{"formula": "CdTe (space group F-43m) doped with 9.0×10²⁰ cm⁻³ Li occupying 6.25% of the Cd sublattice", "case": "periodic dopant array, charge state q = 0, cell fixed to the undoped r2SCAN+rVV10 lattice, no SOC", "xc": "LAK on r2SCAN geometries", "remark": "the same calculation in HSE06 missed its lab check", "calculated change in the band gap on doping (between the host-like band edges) [eV]": 0.127}
{"formula": "wurtzite CdSe (P63mc) with In on 2.78% of the Cd sites (4.9×10²⁰ cm⁻³)", "case": "periodic array of neutral dopants, at the undoped r2SCAN+rVV10 lattice, no spin-orbit coupling", "xc": "LAK on r2SCAN geometries", "remark": "the same calculation in HSE06 missed its lab check", "calculated change in the band gap on doping (between the host-like band edges) [eV]": -0.065}
{"formula": "Hf-substituted cubic SrTiO₃ (Pm-3m) ([Hf] = 6.2×10²⁰ cm⁻³, 3.7% of Ti sites)", "case": "neutral dopants arranged periodically, fixed undoped r2SCAN cell, without spin-orbit interaction", "xc": "r2SCAN", "remark": "the same calculation in HSE06 missed its lab check; forms that distort the whole host were lower", "calculated change in the band gap on doping (between the host-like band edges) [eV]": 0.034}
{"formula": "Ia-3 phase of In₂O₃ with iodine incorporated at 1.04% of its oxygen sites (4.8×10²⁰ dopants per cm³)", "case": "neutral dopants arranged periodically, fixed undoped r2SCAN cell, without spin-orbit interaction", "xc": "TASK on r2SCAN geometries", "remark": "the same calculation in HSE06 missed its lab check", "calculated change in the band gap on doping (between the host-like band edges) [eV]": -0.005}